Simulation summary

HSE06 hybrid DFT gives Cs2PtCl2Br2 (space group Pmm2) an atomic volume of 41.1 Å³/atom.
MS1 predicts that the (100) surface of CuGe2P3 (space group Imm2) (7.6 Å film) (remark: doubtful: it includes the strain energy of another functional's geometry) has a surface energy per unit area of 0.79 J/m2.
SevenNet-0 (machine-learned potential) predicts that a (100)-oriented tetragonal TaCo₂Ni surface (space group I4̄m2) (7.2 Å film) has a surface energy per unit area of 2.13 J/m2.
TM predicts that CaY2Au3 (space group P4/mmm) has a density of states within about 0.2 eV of the Fermi energy of 0.678 states/eV per atom.